Au2SbI (space group P-3) was studied in r2SCAN+rVV10, where its formation energy from the elements equals -0.04 eV/atom. Within r2SCAN+DMFT at 600 K with J = 0.55 eV and a fixed double counting, orthorhombic Y2MnRh4B4 (space group Fmmm, No. 69) (j: 0.55, double counting: fixed, bands: r2scan, kelvin: 600) is found to have a magnetic-ion character at the poorer band edge in DMFT, set to 0 if gapless or if a wide band determines the gap of 0.00 %. Within HSE, cubic CaY2O4 (space group Fd-3m, No. 227) is found to have a calculated energy gap of 5.80 eV. orthorhombic Th2FeRuC2H2 (space group Pmmm, No. 47) was studied in r²SCAN, where its shear modulus equals 76 GPa and its Young's modulus (Y) equals 198 GPa. Within r²SCAN, Mn2Co3Ir (space group P3m1) is found to have a V/N of 12.6 Å³/atom. Rb2LuIrO6 (space group Fm-3m) was studied in r²SCAN, where its net magnetic moment μ equals 0.00 μ_B/atom. Within r²SCAN, tetragonal Al4Si3 (space group P-4m2, No. 115) is found to have a calculated density of 2.53 g/cc, an energy relative to competing phases of 30 meV per atom, a cohesive energy of 4.02 eV/atom and a total DOS at the Fermi energy of 0.21 per eV per atom. Within r²SCAN, monoclinic Nb8Mn12Be3Al (space group P2/m, No. 10) is found to have a formation energy from the elements of -0.11 eV/atom. Within HSE, BaBe2(BO3)F3 (space group P63) is found to have a calculated energy gap of 8.34 eV. Within r2SCAN+rVV10, monoclinic Bi2CrSbS6 (space group P2_1/m, No. 11) is found to have a V/N of 22.4 Å³/atom. Within r²SCAN, orthorhombic Sr2Cu2O5 (space group Pbam, No. 55) is found to have a shear modulus of 66 GPa and a Young's modulus (Y) of 167 GPa. Within the learned potential PET-MAD, at its own relaxed structure and not DFT's, orthorhombic Hf3BN5 (space group Pbam, No. 55) is found to have an equilibrium volume predicted by a machine-learned interatomic potential of 11.42 Å³/atom, a formation energy from a machine learning potential at its own optimized geometries of -1.726 eV/atom and a ML-potential decomposition energy (negative if stable, all structures relaxed with the same potential) of 59 meV per atom.